{"compound": "crystalline IrMo gate on a-HfO₂, with 4.5 O/nm² at the interface", "method": "r2SCAN meta-GGA", "remark": "a learned potential made the glass; this method failed its lab check", "Φm,eff [eV]": 4.854}
{"compound": "largely disordered CaCd gate on a-ZrO₂", "method": "r2SCAN meta-GGA", "remark": "a learned potential made the glass; this method failed its lab check", "Φm,eff [eV]": 3.430}
{"compound": "largely disordered Ag₃La gate on a-ZrO₂", "method": "r2SCAN meta-GGA", "remark": "a learned potential made the glass; this method failed its lab check", "Φm,eff [eV]": 3.531}
{"compound": "largely disordered Be₃Al gate on a-HfO₂, with 4.5 O/nm² at the interface", "method": "r2SCAN meta-GGA", "remark": "a learned potential made the glass; this method failed its lab check", "Φm,eff [eV]": 3.411}
{"compound": "CaCo on amorphous SiO2", "method": "r2SCAN meta-GGA", "remark": "a learned potential made the glass", "Φm,eff [eV]": 2.918, "workfunction of the detached gate metal [eV]": 2.688, "W_sep (unrelaxed) [J/m²]": 1.986}
{"compound": "Zn₃Ta gate on a-HfO₂", "method": "r2SCAN meta-GGA", "remark": "a learned potential made the glass; this method failed a lab check: effective work function on HfO₂", "Φm,eff [eV]": 3.788}
{"compound": "CuTa gate on a-Al₂O₃", "method": "r2SCAN meta-GGA", "remark": "a learned potential made the glass; this method failed a lab check: effective work function on HfO₂", "Φm,eff [eV]": 4.003}
{"compound": "Ni₃Ir gate on a-ZrO₂", "method": "r2SCAN meta-GGA", "remark": "a learned potential made the glass; this method failed a lab check: effective work function on HfO₂", "Φm,eff [eV]": 4.465}
{"compound": "Tc3Ni on amorphous Al2O3", "method": "r2SCAN meta-GGA", "remark": "a learned potential made the glass; this method failed a lab check: effective work function on HfO₂", "Φm,eff [eV]": 4.316}
{"compound": "crystalline Ir₃Cu gate on a-HfO₂", "method": "r2SCAN meta-GGA", "remark": "a learned potential made the glass; this method failed its lab check", "Φm,eff [eV]": 4.887}
{"compound": "crystalline Zr₃TaN₄ gate on a-HfO₂, with 2 O/nm² at the interface", "method": "r2SCAN meta-GGA", "remark": "a learned potential made the glass; this method failed its lab check", "Φm,eff [eV]": 3.856}
{"compound": "crystalline Mo₃VN₄ gate on a-ZrO₂, with 7 O/nm² at the interface", "method": "r2SCAN meta-GGA", "remark": "a learned potential made the glass; this method failed its lab check", "Φm,eff [eV]": 4.338}
{"compound": "NiZr on amorphous HfO2", "method": "r2SCAN meta-GGA", "remark": "a learned potential made the glass; this method failed a lab check: effective work function on HfO₂", "Φm,eff [eV]": 3.647}
{"compound": "crystalline V₃HfN₄ gate on a-HfO₂, with 7 O/nm² at the interface", "method": "r2SCAN meta-GGA", "remark": "a learned potential made the glass; this method failed its lab check", "Φm,eff [eV]": 5.655}
{"compound": "crystalline TaTiC2 on amorphous Al2O3 with 2 O/nm² between them", "method": "r2SCAN meta-GGA", "remark": "a learned potential made the glass; this method failed its lab check", "Φm,eff [eV]": 5.805}
{"compound": "Ti3Ni on amorphous ZrO2", "method": "r2SCAN meta-GGA", "remark": "a learned potential made the glass; this method failed a lab check: effective work function on HfO₂", "Φm,eff [eV]": 3.688}
{"compound": "Ta₃Y gate on a-HfO₂", "method": "r2SCAN meta-GGA", "remark": "a learned potential made the glass; this method failed a lab check: effective work function on HfO₂", "Φm,eff [eV]": 3.369}
{"compound": "largely disordered Au₃Nb gate on a-Al₂O₃, with 7 O/nm² at the interface", "method": "r2SCAN meta-GGA", "remark": "a learned potential made the glass; this method failed its lab check", "Φm,eff [eV]": 5.776}
{"compound": "Cu on amorphous HfO2", "method": "r2SCAN meta-GGA", "remark": "a learned potential made the glass; this method failed a lab check: effective work function on HfO₂", "Φm,eff [eV]": 4.054}
{"compound": "PdSb gate on a-HfO₂", "method": "r2SCAN meta-GGA", "remark": "a learned potential made the glass; this method failed a lab check: effective work function on HfO₂", "Φm,eff [eV]": 4.733}
{"compound": "largely disordered CrSr on amorphous ZrO2 with 4.5 O/nm² between them", "method": "r2SCAN meta-GGA", "remark": "a learned potential made the glass; this method failed its lab check", "Φm,eff [eV]": 3.345}
{"compound": "crystalline Al3Re on amorphous HfO2", "method": "r2SCAN meta-GGA", "remark": "a learned potential made the glass; this method failed its lab check", "Φm,eff [eV]": 3.656}
{"compound": "NiW on amorphous SiO2", "method": "r2SCAN meta-GGA", "remark": "a learned potential made the glass", "Φm,eff [eV]": 4.296, "workfunction of the detached gate metal [eV]": 4.496, "W_sep (unrelaxed) [J/m²]": 0.997}
{"compound": "crystalline Hf₃Re gate on a-HfO₂, with 2 O/nm² at the interface", "method": "r2SCAN meta-GGA", "remark": "a learned potential made the glass; this method failed its lab check", "Φm,eff [eV]": 3.515}